Computed values

compound  space group  system  experiment  method  ionisation energy [eV]
(100) rutile germanium(IV) oxide surface  -  11.1 Å thin film  -  r2SCAN  8.8
(10-10) wurtzite zinc telluride surface  P6₃mc, #186  3.8 Å thin film  ZnTe (phase not stated): ionisation energy = 5.76 eV (photothreshold)  WC  5.4
trigonal InGaAs₂ (indium gallium arsenide)  P3m1, #156  (11-20) facet, 8.4 Å thin film  -  HSE06  5.5
rock-salt AgBr  Fm-3m  (001) surface, 14.6 Å film  AgBr (Fm-3m): ionisation energy = 6 eV (photoemission threshold)  r2SCAN  5.7